crystal & case & theory & remark & initial-state O 1s binding-energy shift (relative to its element's mean in the defect-free film) [eV] & initial-state O 1s binding-energy shift (relative to the same atom without the defect) [eV] \\
\hline
a-InGaZnO4 cooled at a rate of 3 × 10¹² K/s & O atom (bonded to 1 Ga and 2 Zn; 2.72 Å from the defect) at an O vacancy (charge +2; the missing O was bonded to 2 Ga and 1 Zn; nearest metals Ga at 1.9 Å, Ga at 2.0 Å, Zn at 2.7 Å, Zn at 2.8 Å and Zn at 3.2 Å) & r²SCAN & not checked against measurements; a learned potential made the glass; without the cell's charged background, about 0.2 eV higher per unit of positive charge; with the core hole its sign may differ & -0.03 & 0.24 \\